At the optB86b-vdW level, the (100) surface of bismuth selenide [No. 11] (14.4 Å film) shows an ionization potential of 5.74 eV.
At the DFT (PBEsol) level, V_In× in InCu4Ca [No. 216] (24-atom cell) shows a density of states within about 0.4 eV of the Fermi level of 0.419 states/eV per atom.